{"compound": "dissociative (e,2e) ionization of gas-phase FeH(CO) to CO⁺ and neutral FeH", "method": "r2SCAN-D4//ωB97X-D3(BJ)", "remark": "not checked against measurements", "thermodynamic threshold (T = 0 K) [eV]": 15.80}
{"compound": "gas-phase dissociative electron attachment e⁻ + Ru(CO)3(tBu-dad) → Ru(CO)3⁻ + tBu-dad", "system": "tBu-dad: 1,4-di-tert-butyl-1,4-diazabutadiene", "method": "PBE0-D3(BJ)//ωB97X-D3(BJ)", "remark": "not checked against measurements", "thermodynamic threshold (T = 0 K) [eV]": 0.93}
{"compound": "gas-phase dissociative ionization e⁻ + Si(vinyl)Cl → SiCl + C2H3⁺ + 2 e⁻", "method": "B2GP-PLYP-D3(BJ)//ωB97X-D3(BJ)", "remark": "not checked against measurements", "thermodynamic threshold (T = 0 K) [eV]": 12.16}
{"compound": "electron-capture-induced dissociation of vapor-phase Ru(O2CH) into O2CH and Ru⁻", "method": "ωB97M-V//ωB97X-D3(BJ)", "remark": "not checked against measurements; an atom's spin-orbit lowering may be too small", "thermodynamic threshold (T = 0 K) [eV]": 3.07}
{"compound": "the gas-phase dissociative ionization e⁻ + Zr(MeCp)Me → ZrMe + MeCp⁺ + 2 e⁻", "method": "ωB97M-V//ωB97X-D3(BJ)", "remark": "not checked against measurements; a ground state's spin is unsure", "thermodynamic threshold (T = 0 K) [eV]": 12.43}
{"compound": "gas-phase dissociative electron attachment e⁻ + BiPh3 → BiPh2 + Ph⁻", "method": "PBE0-D3(BJ)//ωB97X-D3(BJ)", "remark": "not checked against measurements", "thermodynamic threshold (T = 0 K) [eV]": 1.70}
{"compound": "the gas-phase dissociative electron attachment e⁻ + SeH(OtBu) → Se(OtBu) + H⁻", "method": "PBE0-D3(BJ)//ωB97X-D3(BJ)", "remark": "not checked against measurements", "thermodynamic threshold (T = 0 K) [eV]": 2.26}
{"compound": "gas-phase dissociative electron attachment e⁻ + WCp(CO)(NO) → WCp(NO)⁻ + CO", "method": "r2SCAN-D4//ωB97X-D3(BJ)", "remark": "not checked against measurements; a ground state's spin is unsure", "thermodynamic threshold (T = 0 K) [eV]": 1.36}
{"compound": "electron-impact fragmentation of SO2Br gas into the cation SO2⁺ and the atomic anion Br⁻", "method": "CCSD(T)//ωB97X-D3(BJ)", "remark": "not checked against measurements", "thermodynamic threshold (T = 0 K) [eV]": 8.94}
{"compound": "the gas-phase dissociative ionization e⁻ + SiHBr2I → SiBr2I⁺ + H + 2 e⁻", "method": "PBE0-D3(BJ)//ωB97X-D3(BJ)", "remark": "not checked against measurements", "thermodynamic threshold (T = 0 K) [eV]": 10.98}
{"compound": "gas-phase dissociative electron attachment e⁻ + IrCp(NCMe) → Ir(NCMe)⁻ (as loosely held pieces) + Cp", "system": "NCMe: acetonitrile", "method": "r2SCAN-D4//ωB97X-D3(BJ)", "remark": "not checked against measurements", "thermodynamic threshold (T = 0 K) [eV]": 2.86}
{"compound": "gas-phase dissociative electron attachment e⁻ + CoCp(CO)(PH3) → Co(CO)(PH3)⁻ + Cp", "method": "PBE0-D3(BJ)//ωB97X-D3(BJ)", "remark": "not checked against measurements; the double hybrid and the other functionals disagree; a ground state's spin is unsure; a structure keeps a stray imaginary mode", "thermodynamic threshold (T = 0 K) [eV]": 3.04}
{"compound": "gas-phase ion-pair formation e⁻ + Sn(allyl)2 → Sn(allyl)⁺ + allyl⁻ + e⁻", "method": "PBE0-D3(BJ)//ωB97X-D3(BJ)", "remark": "not checked against measurements", "thermodynamic threshold (T = 0 K) [eV]": 7.71}
{"compound": "gas-phase dissociative electron attachment e⁻ + GeMe3Cl → GeMe2Cl⁻ + CH3", "method": "CCSD(T)//ωB97X-D3(BJ)", "remark": "not checked against measurements", "thermodynamic threshold (T = 0 K) [eV]": 1.41}
{"compound": "gas-phase dissociative ionization e⁻ + BH3(thf) → BH2(thf) + H⁺ + 2 e⁻", "system": "thf: tetrahydrofuran", "method": "B2GP-PLYP-D3(BJ)//ωB97X-D3(BJ)", "remark": "not checked against measurements", "thermodynamic threshold (T = 0 K) [eV]": 17.82}
{"compound": "gas-phase dissociative electron attachment e⁻ + PH2(OEt) → PH(OEt) + H⁻", "method": "PBE0-D3(BJ)//ωB97X-D3(BJ)", "remark": "not checked against measurements", "thermodynamic threshold (T = 0 K) [eV]": 2.58}
{"compound": "the gas-phase dissociative ionization e⁻ + Co(CO)2(NO)(OH2) → Co(CO)2(OH2)⁺ + NO + 2 e⁻", "method": "B2GP-PLYP-D3(BJ)//ωB97X-D3(BJ)", "remark": "not checked against measurements", "thermodynamic threshold (T = 0 K) [eV]": 7.59}
{"compound": "gas-phase dissociative electron attachment e⁻ + BMe2(CH2tBu) → BMe2 + CH2tBu⁻", "method": "r2SCAN-D4//ωB97X-D3(BJ)", "remark": "not checked against measurements", "thermodynamic threshold (T = 0 K) [eV]": 3.92}
{"compound": "gas-phase electron-impact dissociative ionization e + Co(SiCl3)(CO)2 → Co(CO)2⁺ + SiCl3 + 2e", "method": "B2GP-PLYP-D3(BJ)//ωB97X-D3(BJ)", "remark": "not checked against measurements; a ground state's spin is unsure", "thermodynamic threshold (T = 0 K) [eV]": 9.08}
{"compound": "the gas-phase dissociative ionization e⁻ + Pd(allyl)(NH2) → Pd(NH2)⁺ + allyl + 2 e⁻", "method": "r2SCAN-D4//ωB97X-D3(BJ)", "remark": "not checked against measurements", "thermodynamic threshold (T = 0 K) [eV]": 10.66}
{"compound": "gas-phase dissociative electron attachment e⁻ + InMe2(PH3) → InMe(PH3) + CH3⁻", "method": "CCSD(T)//ωB97X-D3(BJ)", "remark": "not checked against measurements", "thermodynamic threshold (T = 0 K) [eV]": 1.08}
{"compound": "the gas-phase ion-pair formation e⁻ + SbOF3 → SbOF2⁺ + F⁻ + e⁻", "method": "B2GP-PLYP-D3(BJ)//ωB97X-D3(BJ)", "remark": "not checked against measurements; a ground state's spin is unsure", "thermodynamic threshold (T = 0 K) [eV]": 11.47}
{"compound": "gas-phase negative ion formation via e⁻ + CS2 → CS⁻ + S", "method": "ωB97M-V//ωB97X-D3(BJ)", "remark": "not checked against measurements", "thermodynamic threshold (T = 0 K) [eV]": 4.52}
{"compound": "gas-phase electron-impact dissociative ionization e + CoCl2(NH3) → CoCl2⁺ + NH3 + 2e", "method": "CCSD(T)//ωB97X-D3(BJ)", "remark": "not checked against measurements", "thermodynamic threshold (T = 0 K) [eV]": 11.75}